Simulation summary

Q: What does PW91 give for a sheet of HfSeTe (space group P3m1) (2 layers) (remark: doubtful)?
A: The work function is 4.9 eV.

Task: estimate the PBE+D4 result for monoclinic Bi4SSe3Te2 (space group C2/m, no. 12).
Answer: formation energy -0.4 eV/atom

Q: What does PBE+D4 give for the orthorhombic CsCNO (001) surface (space group Pnma, no. 62) (11.2 Å film) (remark: doubtful: it includes the strain energy of another functional's geometry)?
A: The surface energy is 0.2 J/m2.

When CaS (Fm-3m) is measured, a = 5.689 Å (rock salt, 298 K, X-ray diffraction) and the density is 2.602 g/cm³ (oldhamite, at STP).
Task: estimate the GGA-PBEsol result for rock-salt calcium sulfide.
Answer: lattice constant a 5.633 Å, density 2.681 g/cm³, mean distance to the nearest neighbour 2.817 Å and shortest distance between two atoms 2.817 Å